{"formula": "TcP3", "sg": "Pnma", "xc": "r2SCAN+SOC", "remark": "The undoped crystal's own electrons and holes change the coefficient by 10 μV/K or more up to 10¹⁹ per cm³ at 600 K and up to 10²⁰ at 900 K, and the second set's often at heavier doping and lower temperature too. Those values, of which some even have their sign reversed, hang on the gap, and on giving electrons and holes the same relaxation time. r2SCAN usually makes a gap too narrow. HSE06 gives these bands a gap of 0.90 eV", "undoped conductivity σ along lattice vector c divided by scattering time τ at 300 K [×10¹⁸ per Ω m s]": 0.00030, "undoped conductivity σ along lattice vector c divided by scattering time τ at 600 K [×10¹⁸ per Ω m s]": 0.093, "undoped conductivity σ along lattice vector c divided by scattering time τ at 900 K [×10¹⁸ per Ω m s]": 0.80}
{"formula": "SrIn", "sg": "Fdd2", "xc": "r2SCAN+SOC", "remark": "The undoped crystal's own electrons and holes change the coefficient by 10 μV/K or more up to 10²⁰ per cm³ at 300 K, up to 10²¹ at 600 K and up to 10²¹ at 900 K, and the second set's often at heavier doping and lower temperature too. Those values, of which some even have their sign reversed, hang on the overlap, and on giving electrons and holes the same relaxation time. r2SCAN can close a real gap. HSE06 gives these bands no gap", "300 K conductivity-to-relaxation-time ratio (undoped) [×10¹⁸ per Ω m s]": 18, "600 K conductivity-to-relaxation-time ratio (undoped) [×10¹⁸ per Ω m s]": 23, "900 K conductivity-to-relaxation-time ratio (undoped) [×10¹⁸ per Ω m s]": 31}
{"formula": "CoAs2", "sg": "Pnnm", "xc": "r2SCAN+SOC", "remark": "The undoped crystal's own electrons and holes change the coefficient by 10 μV/K or more up to 10²¹ per cm³ at 300 K, up to 10²¹ at 600 K and up to 10²¹ at 900 K, and the second set's often at heavier doping and lower temperature too. Those values, of which some even have their sign reversed, hang on the overlap, and on giving electrons and holes the same relaxation time. r2SCAN can close a real gap. HSE06 gives these bands no gap", "σ_a/τ (undoped, 300 K) [×10¹⁸ per Ω m s]": 100, "σ_a/τ (undoped, 600 K) [×10¹⁸ per Ω m s]": 100, "σ_a/τ (undoped, 900 K) [×10¹⁸ per Ω m s]": 100, "ratio of b-axis electrical conductivity to relaxation time at 300 K without doping [×10¹⁸ per Ω m s]": 96, "ratio of b-axis electrical conductivity to relaxation time at 600 K without doping [×10¹⁸ per Ω m s]": 96, "ratio of b-axis electrical conductivity to relaxation time at 900 K without doping [×10¹⁸ per Ω m s]": 97}
{"formula": "LaTiAsO2", "sg": "Cmcm", "xc": "r2SCAN+SOC", "remark": "The undoped crystal's own electrons and holes change the coefficient by 10 μV/K or more up to 10¹⁹ per cm³ at 300 K, up to 10²⁰ at 600 K and up to 10²⁰ at 900 K, and the second set's often at heavier doping and lower temperature too. Those values, of which some even have their sign reversed, hang on the overlap, and on giving electrons and holes the same relaxation time. r2SCAN can close a real gap. HSE06 gives these bands a gap of 0.04 eV", "σ_a/τ (undoped, 300 K) [×10¹⁸ per Ω m s]": 5.6, "σ_a/τ (undoped, 600 K) [×10¹⁸ per Ω m s]": 10, "σ_a/τ (undoped, 900 K) [×10¹⁸ per Ω m s]": 17, "ratio of b-axis electrical conductivity to relaxation time at 300 K without doping [×10¹⁸ per Ω m s]": 0.27, "ratio of b-axis electrical conductivity to relaxation time at 600 K without doping [×10¹⁸ per Ω m s]": 0.39, "ratio of b-axis electrical conductivity to relaxation time at 900 K without doping [×10¹⁸ per Ω m s]": 0.48}
{"formula": "ordered Cd0.8Zn0.2Te", "sg": "R3m", "xc": "HSE06+SOC", "900 K conductivity-to-relaxation-time ratio (undoped) [×10¹⁸ per Ω m s]": 0.0013}
{"formula": "La2CuAlS5", "sg": "Cmc21", "xc": "r2SCAN+SOC", "900 K conductivity-to-relaxation-time ratio (undoped) [×10¹⁸ per Ω m s]": 0.0014}
{"formula": "GeSe", "sg": "R-3m", "xc": "r2SCAN+SOC", "remark": "The undoped crystal's own electrons and holes change the coefficient by 10 μV/K or more up to 10¹⁹ per cm³ at 300 K, up to 10²⁰ at 600 K and up to 10²⁰ at 900 K, and the second set's often at heavier doping and lower temperature too. Those values, of which some even have their sign reversed, hang on the gap, and on giving electrons and holes the same relaxation time. r2SCAN usually makes a gap too narrow. HSE06 gives these bands a gap of 0.19 eV", "σ_a/τ (undoped, 300 K) [×10¹⁸ per Ω m s]": 1.4, "σ_a/τ (undoped, 600 K) [×10¹⁸ per Ω m s]": 5.6, "σ_a/τ (undoped, 900 K) [×10¹⁸ per Ω m s]": 11, "undoped conductivity σ along lattice vector c divided by scattering time τ at 300 K [×10¹⁸ per Ω m s]": 1.2, "undoped conductivity σ along lattice vector c divided by scattering time τ at 600 K [×10¹⁸ per Ω m s]": 4.0, "undoped conductivity σ along lattice vector c divided by scattering time τ at 900 K [×10¹⁸ per Ω m s]": 6.9}
{"formula": "In4GeSb2Te", "sg": "I-42m", "xc": "HSE06+SOC", "σ_a/τ (undoped, 300 K) [×10¹⁸ per Ω m s]": 0.010, "σ_a/τ (undoped, 600 K) [×10¹⁸ per Ω m s]": 0.22, "σ_a/τ (undoped, 900 K) [×10¹⁸ per Ω m s]": 0.74, "undoped conductivity σ along lattice vector c divided by scattering time τ at 300 K [×10¹⁸ per Ω m s]": 0.0090, "undoped conductivity σ along lattice vector c divided by scattering time τ at 600 K [×10¹⁸ per Ω m s]": 0.20, "undoped conductivity σ along lattice vector c divided by scattering time τ at 900 K [×10¹⁸ per Ω m s]": 0.67}
{"formula": "BaCuScTe3", "sg": "Cmcm", "xc": "HSE06+SOC", "undoped conductivity σ along lattice vector c divided by scattering time τ at 300 K [×10¹⁸ per Ω m s]": 8.8e-06, "undoped conductivity σ along lattice vector c divided by scattering time τ at 600 K [×10¹⁸ per Ω m s]": 0.0076, "undoped conductivity σ along lattice vector c divided by scattering time τ at 900 K [×10¹⁸ per Ω m s]": 0.095}
{"formula": "GeSi2As3", "sg": "C2/m", "xc": "r2SCAN+SOC", "remark": "The undoped crystal's own electrons and holes change the coefficient by 10 μV/K or more up to 10¹⁸ per cm³ at 900 K, and the second set's often at heavier doping and lower temperature too. Those values hang on the gap, and on giving electrons and holes the same relaxation time. r2SCAN usually makes a gap too narrow. HSE06 gives these bands a gap of 1.24 eV", "600 K conductivity-to-relaxation-time ratio (undoped) [×10¹⁸ per Ω m s]": 0.0014, "900 K conductivity-to-relaxation-time ratio (undoped) [×10¹⁸ per Ω m s]": 0.044}
{"formula": "InSe3", "sg": "P1", "xc": "r2SCAN+SOC", "remark": "The undoped crystal's own electrons and holes change the coefficient by 10 μV/K or more up to 10¹⁹ per cm³ at 900 K, and the second set's often at heavier doping and lower temperature too. Those values, of which some even have their sign reversed, hang on the gap, and on giving electrons and holes the same relaxation time. r2SCAN usually makes a gap too narrow. HSE06 gives these bands a gap of 1.40 eV", "600 K conductivity-to-relaxation-time ratio (undoped) [×10¹⁸ per Ω m s]": 0.0014, "900 K conductivity-to-relaxation-time ratio (undoped) [×10¹⁸ per Ω m s]": 0.044}
{"formula": "BaSrAs6", "sg": "Cm", "xc": "r2SCAN+SOC", "remark": "The undoped crystal's own electrons and holes change the coefficient by 10 μV/K or more up to 10²⁰ per cm³ at 300 K, up to 10²⁰ at 600 K and up to 10²⁰ at 900 K, and the second set's often at heavier doping and lower temperature too. Those values, of which some even have their sign reversed, hang on the overlap, and on giving electrons and holes the same relaxation time. r2SCAN can close a real gap. HSE06 gives these bands a gap of 0.03 eV", "σ_3/τ (undoped, 300 K) [×10¹⁸ per Ω m s]": 4.9, "σ_3/τ (undoped, 600 K) [×10¹⁸ per Ω m s]": 6.4, "σ_3/τ (undoped, 900 K) [×10¹⁸ per Ω m s]": 8.4}
{"formula": "BaCaSi", "sg": "P4/nmm", "xc": "HSE06+SOC", "300 K conductivity-to-relaxation-time ratio (undoped) [×10¹⁸ per Ω m s]": 0.00037, "600 K conductivity-to-relaxation-time ratio (undoped) [×10¹⁸ per Ω m s]": 0.080, "900 K conductivity-to-relaxation-time ratio (undoped) [×10¹⁸ per Ω m s]": 0.60}
{"formula": "AuPS4", "sg": "P-1", "xc": "HSE06+SOC", "ratio of electrical conductivity to relaxation time along the highest-conductivity axis at 900 K without doping [×10¹⁸ per Ω m s]": 7.8e-05, "undoped conductivity-to-relaxation-time ratio in the second most conductive principal direction at 900 K [×10¹⁸ per Ω m s]": 4.4e-05, "σ_3/τ (undoped, 900 K) [×10¹⁸ per Ω m s]": 1.9e-05}
{"formula": "Mg6Sn2Si", "sg": "Immm", "xc": "r2SCAN+SOC", "remark": "The undoped crystal's own electrons and holes change the coefficient by 10 μV/K or more up to 10¹⁸ per cm³ at 300 K, up to 10¹⁹ at 600 K and up to 10²⁰ at 900 K, and the second set's often at heavier doping and lower temperature too. Those values, of which some even have their sign reversed, hang on the gap, and on giving electrons and holes the same relaxation time. r2SCAN usually makes a gap too narrow. HSE06 gives these bands a gap of 0.26 eV", "300 K conductivity-to-relaxation-time ratio (undoped) [×10¹⁸ per Ω m s]": 0.038, "600 K conductivity-to-relaxation-time ratio (undoped) [×10¹⁸ per Ω m s]": 1.0, "900 K conductivity-to-relaxation-time ratio (undoped) [×10¹⁸ per Ω m s]": 4.4}
{"formula": "SrCuScSeS2", "sg": "Cmcm", "xc": "HSE06+SOC", "σ_a/τ (undoped, 900 K) [×10¹⁸ per Ω m s]": 0.00029, "ratio of b-axis electrical conductivity to relaxation time at 900 K without doping [×10¹⁸ per Ω m s]": 5.9e-05, "undoped conductivity σ along lattice vector c divided by scattering time τ at 900 K [×10¹⁸ per Ω m s]": 0.00014}
{"formula": "ordered In0.125Ga0.875Sb", "sg": "F-43m", "xc": "HSE06+SOC", "300 K conductivity-to-relaxation-time ratio (undoped) [×10¹⁸ per Ω m s]": 0.00024, "600 K conductivity-to-relaxation-time ratio (undoped) [×10¹⁸ per Ω m s]": 0.037, "900 K conductivity-to-relaxation-time ratio (undoped) [×10¹⁸ per Ω m s]": 0.24}
{"formula": "AgAl3As2Te2", "sg": "P-4m2", "xc": "HSE06+SOC", "σ_a/τ (undoped, 900 K) [×10¹⁸ per Ω m s]": 0.0019, "undoped conductivity σ along lattice vector c divided by scattering time τ at 900 K [×10¹⁸ per Ω m s]": 0.00010}
{"formula": "In2SiS3", "sg": "P-1", "xc": "r2SCAN+SOC", "remark": "The undoped crystal's own electrons and holes change the coefficient by 10 μV/K or more up to 10¹⁸ per cm³ at 900 K, and the second set's often at heavier doping and lower temperature too. Those values hang on the gap, and on giving electrons and holes the same relaxation time. r2SCAN usually makes a gap too narrow. HSE06 gives these bands a gap of 1.02 eV", "600 K conductivity-to-relaxation-time ratio (undoped) [×10¹⁸ per Ω m s]": 0.0031, "900 K conductivity-to-relaxation-time ratio (undoped) [×10¹⁸ per Ω m s]": 0.071}
{"formula": "Ag2Mg2TeO6", "sg": "C2/m", "xc": "r2SCAN+SOC", "900 K conductivity-to-relaxation-time ratio (undoped) [×10¹⁸ per Ω m s]": 0.00032}
{"formula": "Hf2Se3S", "sg": "P-3m1", "xc": "r2SCAN+SOC", "remark": "The undoped crystal's own electrons and holes change the coefficient by 10 μV/K or more up to 10¹⁹ per cm³ at 900 K, and the second set's often at heavier doping and lower temperature too. Those values hang on the gap, and on giving electrons and holes the same relaxation time. r2SCAN usually makes a gap too narrow. HSE06 gives these bands a gap of 1.05 eV", "600 K conductivity-to-relaxation-time ratio (undoped) [×10¹⁸ per Ω m s]": 0.0079, "900 K conductivity-to-relaxation-time ratio (undoped) [×10¹⁸ per Ω m s]": 0.16}
{"formula": "CaSb2Te4", "sg": "R-3m", "xc": "r2SCAN+SOC", "remark": "The undoped crystal's own electrons and holes change the coefficient by 10 μV/K or more up to 10¹⁸ per cm³ at 600 K and up to 10¹⁹ at 900 K, and the second set's often at heavier doping and lower temperature too. Those values, of which some even have their sign reversed, hang on the gap, and on giving electrons and holes the same relaxation time. r2SCAN usually makes a gap too narrow. HSE06 gives these bands a gap of 0.53 eV", "300 K conductivity-to-relaxation-time ratio (undoped) [×10¹⁸ per Ω m s]": 0.00082, "600 K conductivity-to-relaxation-time ratio (undoped) [×10¹⁸ per Ω m s]": 0.073, "900 K conductivity-to-relaxation-time ratio (undoped) [×10¹⁸ per Ω m s]": 0.41}
{"formula": "Au2HfTe3", "sg": "C2/m", "xc": "r2SCAN+SOC", "remark": "The undoped crystal's own electrons and holes change the coefficient by 10 μV/K or more up to 10¹⁹ per cm³ at 600 K and up to 10²⁰ at 900 K, and the second set's often at heavier doping and lower temperature too. Those values, of which some even have their sign reversed, hang on the gap, and on giving electrons and holes the same relaxation time. r2SCAN usually makes a gap too narrow. HSE06 gives these bands a gap of 0.71 eV", "σ_3/τ (undoped, 300 K) [×10¹⁸ per Ω m s]": 0.00055, "σ_3/τ (undoped, 600 K) [×10¹⁸ per Ω m s]": 0.10, "σ_3/τ (undoped, 900 K) [×10¹⁸ per Ω m s]": 0.72}
{"formula": "Sb2OTe2", "sg": "C2/m", "xc": "r2SCAN+SOC", "remark": "The undoped crystal's own electrons and holes change the coefficient by 10 μV/K or more up to 10¹⁹ per cm³ at 300 K, up to 10²⁰ at 600 K and up to 10²⁰ at 900 K, and the second set's often at heavier doping and lower temperature too. Those values, of which some even have their sign reversed, hang on the gap, and on giving electrons and holes the same relaxation time. r2SCAN usually makes a gap too narrow. HSE06 gives these bands a gap of 0.35 eV", "σ_3/τ (undoped, 300 K) [×10¹⁸ per Ω m s]": 0.11, "σ_3/τ (undoped, 600 K) [×10¹⁸ per Ω m s]": 1.4, "σ_3/τ (undoped, 900 K) [×10¹⁸ per Ω m s]": 3.9}
{"formula": "wurtzite Ge0.5Si0.5", "sg": "P63mc", "xc": "r2SCAN+SOC", "remark": "The undoped crystal's own electrons and holes change the coefficient by 10 μV/K or more up to 10¹⁸ per cm³ at 600 K and up to 10¹⁹ at 900 K, and the second set's often at heavier doping and lower temperature too. Those values, of which some even have their sign reversed, hang on the gap, and on giving electrons and holes the same relaxation time. r2SCAN usually makes a gap too narrow. HSE06 gives these bands a gap of 0.91 eV", "300 K conductivity-to-relaxation-time ratio (undoped) [×10¹⁸ per Ω m s]": 2.5e-05, "600 K conductivity-to-relaxation-time ratio (undoped) [×10¹⁸ per Ω m s]": 0.029, "900 K conductivity-to-relaxation-time ratio (undoped) [×10¹⁸ per Ω m s]": 0.40}
{"formula": "Cd2Ge2As3P", "sg": "C2", "xc": "r2SCAN+SOC", "remark": "The undoped crystal's own electrons and holes change the coefficient by 10 μV/K or more up to 10¹⁸ per cm³ at 600 K and up to 10¹⁹ at 900 K, and the second set's often at heavier doping and lower temperature too. Those values hang on the gap, and on giving electrons and holes the same relaxation time. r2SCAN usually makes a gap too narrow. HSE06 gives these bands a gap of 0.83 eV", "ratio of electrical conductivity to relaxation time along the highest-conductivity axis at 300 K without doping [×10¹⁸ per Ω m s]": 0.00025, "ratio of electrical conductivity to relaxation time along the highest-conductivity axis at 600 K without doping [×10¹⁸ per Ω m s]": 0.043, "ratio of electrical conductivity to relaxation time along the highest-conductivity axis at 900 K without doping [×10¹⁸ per Ω m s]": 0.32, "undoped conductivity-to-relaxation-time ratio in the second most conductive principal direction at 300 K [×10¹⁸ per Ω m s]": 0.00016, "undoped conductivity-to-relaxation-time ratio in the second most conductive principal direction at 600 K [×10¹⁸ per Ω m s]": 0.032, "undoped conductivity-to-relaxation-time ratio in the second most conductive principal direction at 900 K [×10¹⁸ per Ω m s]": 0.25}
{"formula": "Al2BiAs", "sg": "I-42d", "xc": "r2SCAN+SOC", "remark": "The undoped crystal's own electrons and holes change the coefficient by 10 μV/K or more up to 10¹⁸ per cm³ at 900 K, and the second set's often at heavier doping and lower temperature too. Those values hang on the gap, and on giving electrons and holes the same relaxation time. r2SCAN usually makes a gap too narrow. HSE06 gives these bands a gap of 1.08 eV", "σ_a/τ (undoped, 600 K) [×10¹⁸ per Ω m s]": 0.00045, "σ_a/τ (undoped, 900 K) [×10¹⁸ per Ω m s]": 0.021, "undoped conductivity σ along lattice vector c divided by scattering time τ at 600 K [×10¹⁸ per Ω m s]": 0.00038, "undoped conductivity σ along lattice vector c divided by scattering time τ at 900 K [×10¹⁸ per Ω m s]": 0.017}
{"formula": "LaPdBi", "sg": "F-43m", "xc": "HSE06+SOC", "300 K conductivity-to-relaxation-time ratio (undoped) [×10¹⁸ per Ω m s]": 0.040, "600 K conductivity-to-relaxation-time ratio (undoped) [×10¹⁸ per Ω m s]": 0.93, "900 K conductivity-to-relaxation-time ratio (undoped) [×10¹⁸ per Ω m s]": 3.2}
{"formula": "La3TiP5", "sg": "P63/mcm", "xc": "r2SCAN+SOC", "remark": "The undoped crystal's own electrons and holes change the coefficient by 10 μV/K or more up to 10²¹ per cm³ at 300 K, up to 10²¹ at 600 K and up to 10²¹ at 900 K, and the second set's often at heavier doping and lower temperature too. Those values hang on the overlap, and on giving electrons and holes the same relaxation time. r2SCAN can close a real gap. HSE06 gives these bands no gap", "σ_a/τ (undoped, 300 K) [×10¹⁸ per Ω m s]": 63, "σ_a/τ (undoped, 600 K) [×10¹⁸ per Ω m s]": 62, "σ_a/τ (undoped, 900 K) [×10¹⁸ per Ω m s]": 63, "undoped conductivity σ along lattice vector c divided by scattering time τ at 300 K [×10¹⁸ per Ω m s]": 550, "undoped conductivity σ along lattice vector c divided by scattering time τ at 600 K [×10¹⁸ per Ω m s]": 540, "undoped conductivity σ along lattice vector c divided by scattering time τ at 900 K [×10¹⁸ per Ω m s]": 530}
{"formula": "AgPSe3", "sg": "C2/m", "xc": "r2SCAN+SOC", "remark": "The undoped crystal's own electrons and holes change the coefficient by 10 μV/K or more up to 10¹⁹ per cm³ at 900 K, and the second set's often at heavier doping and lower temperature too. Those values hang on the gap, and on giving electrons and holes the same relaxation time. r2SCAN usually makes a gap too narrow. HSE06 gives these bands a gap of 1.53 eV", "ratio of electrical conductivity to relaxation time along the highest-conductivity axis at 600 K without doping [×10¹⁸ per Ω m s]": 0.0016, "ratio of electrical conductivity to relaxation time along the highest-conductivity axis at 900 K without doping [×10¹⁸ per Ω m s]": 0.072, "undoped conductivity-to-relaxation-time ratio in the second most conductive principal direction at 600 K [×10¹⁸ per Ω m s]": 0.00081, "undoped conductivity-to-relaxation-time ratio in the second most conductive principal direction at 900 K [×10¹⁸ per Ω m s]": 0.033, "σ_3/τ (undoped, 600 K) [×10¹⁸ per Ω m s]": 0.00074, "σ_3/τ (undoped, 900 K) [×10¹⁸ per Ω m s]": 0.032}
{"formula": "La2AuAs2O", "sg": "C2/m", "xc": "HSE06+SOC", "σ_3/τ (undoped, 300 K) [×10¹⁸ per Ω m s]": 0.0031, "σ_3/τ (undoped, 600 K) [×10¹⁸ per Ω m s]": 0.13, "σ_3/τ (undoped, 900 K) [×10¹⁸ per Ω m s]": 0.59}
{"formula": "CdS", "sg": "R3m", "xc": "r2SCAN+SOC", "σ_a/τ (undoped, 900 K) [×10¹⁸ per Ω m s]": 0.00028, "undoped conductivity σ along lattice vector c divided by scattering time τ at 900 K [×10¹⁸ per Ω m s]": 0.00029}